Simulation summary

1. La6AlSb2 (space group P-62m), (10-10) slab, 14.7 Å slab: optB88-vdW (remark: doubtful: it includes the strain energy of another functional's geometry) surface energy 0.9 J/m2
2. CsLiZrF6 (space group P312), (11-20) slab, 8.2 Å slab: hybrid DFT (HSE06) surface energy 0.5 J/m2
3. LaCu2SnSb (space group P4/nmm), (110) slab, 8.8 Å slab: DFT (r2SCAN) (remark: doubtful: the cells may differ in a second way, such as a distortion that only some of them made, so their differences needn't come from the stated change) surface energy 0.9 J/m2
4. Ti2NbSn (space group Ama2), (110) slab, 10.7 Å slab: hybrid DFT (HSE06) (remark: doubtful: it includes the strain energy of another functional's geometry) surface energy 1.8 J/m2
5. Ti3MoC3 (space group Cmcm), (001) slab, 8.6 Å slab: DFT (PBEsol) surface energy 1.9 J/m2
6. barium metastannate (space group C2/c), (001) slab, 11.0 Å slab: MACE-MPA-0+D3(BJ) (machine-learned potential) surface energy 0.8 J/m2
7. CuSiAsS (space group R3m), (11-20) slab, 3.8 Å slab: DFT (PBEsol) surface energy 0.5 J/m2
8. Ca6NiAs2 (space group P-62m), (10-10) slab, 13.6 Å slab: r2SCAN+rVV10 (remark: doubtful: it includes the strain energy of another functional's geometry) surface energy 0.6 J/m2
9. Ca3STe2 (space group P63/mmc), (10-10) slab, 7.3 Å slab: PBEsol+D3(BJ) (remark: doubtful: the cells may differ in a second way, such as a distortion that only some of them made, so their differences needn't come from the stated change) surface energy 1.2 J/m2
10. Ga2PSb (space group I-42d), (110) surface, 12.3 Å film: DFT (PBEsol) surface energy 0.7 J/m2
11. V2Mo2C3 (space group C2/m), (001) surface, 10.2 Å film: mBEEF (remark: doubtful: it includes the strain energy of another functional's geometry) surface energy 2.2 J/m2
12. Y2PtAg (space group P4/mmm), (110) slab, 7.4 Å slab: hybrid DFT (HSE06) (remark: doubtful: it includes the strain energy of another functional's geometry) surface energy 1.0 J/m2